{"formula": "SiO2 on 4H-SiC(11-20)", "case": "C atom (bonded to 1 C at 1.56 Å and 3 Si at 1.92 to 1.95 Å; 1.7 Å from the defect's centre; 2.4 Å into the 4H-SiC from the interface) at a Si vacancy (charge +1; spin moment 1 μB; 3.8 Å into the 4H-SiC from the interface) in a stack", "xc": "PBEsol ΔSCF on HSE06 geometries", "remark": "atoms' shifts narrowly missed their lab check; one small model of the interface; the mean of any spin-split line; atoms move off their sites", "EB(C 1s, with defect) − EB(C 1s, same atom without defect) [eV]": 1.00}
{"formula": "one HCl molecule on free-standing monolayer 1H-MoS2 with a vacancy of one Mo and all its six S neighbours", "case": "dissociated and chemisorbed", "xc": "rev-vdW-DF2 on r²SCAN+rVV10 geometries", "remark": "one such state, which may not be the lowest", "net spin magnetic moment μs [μ_B]": 2}